Computed values

Ti2MoSi6 [C222], (001) surface, 6.5 Å film | LDA | work function Φ: 3.9 eV
palladium diarsenide, film with its surfaces parallel to the (001) planes, around 9 angstroms thick, outermost arsenic swapped out for antimony | r2SCAN | work function Φ: 4.7 eV
L10 PdPt [P4/mmm, #123], (101) surface, 11.4 Å thick layer | r2SCAN+rVV10 | work function Φ: 5.5 eV
orthorhombic ordered W$_{0.5}$Mo$_{0.5}$N [Imm2, #44], (100) surface, 7.1 Å thick layer | PBEsol | work function Φ: 4.5 eV
trigonal ZrTiNbN$_{3}$ [P3m1, #156], (11$\bar{2}$0) surface, 4.6 Å thick layer | r2SCAN | work function Φ: 3.3 eV
vanadium(III) chloride, ultrathin sheet | RPBE | work function Φ: 5.8 eV
rhombohedral FePt$_{2}$Ni$_{2}$ [R$\bar{3}$m, #166], (10$\bar{1}$1) surface, 4.6 Å thick layer | PBEsol | work function Φ: 5.5 eV
monoclinic ordered CoGe$_{0.5}$Si$_{0.5}$ [P2$_{1}$, #4], (001) surface, 8.9 Å thick layer | PBEsol | work function Φ: 4.6 eV
cubic rhodium triantimonide [Im$\bar{3}$, #204], (110) surface, 16.3 Å thick layer | LDA | work function Φ: 4.8 eV
L12 PtNi$_{3}$ [Pm$\bar{3}$m, #221], (111) surface, 8.4 Å thick layer | PBE | work function Φ: 5.2 eV
monoclinic VTaTe$_{4}$ [P2/m, #10], ultrathin sheet, 2L | MS2 | work function Φ: 4.7 eV
TaC [F-43m], (110) surface, 8.4 Å film | LDA | work function Φ: 4.4 eV; vs observed: TaC (Fm-3m): work function = 3.7 eV (vacuum work function)
B2 PdAl, (110) surface, 12.9 Å thick layer | optB88-vdW | work function Φ: 4.7 eV
NiFe, film with its surfaces parallel to the (101) planes, thickness ≈ 10 Å, indexed as {111} in the underlying cubic cell | r2SCAN | work function Φ: 4.9 eV
orthorhombic ordered W$_{0.5}$Mo$_{0.5}$Si$_{2}$ [Cmmm, #65], (010) surface, 7.8 Å thick layer | PBEsol | work function Φ: 4.5 eV
ZnPt, (001) film, about 7 Å thick, with Al for the outermost Pt | PBEsol | work function Φ: 4.5 eV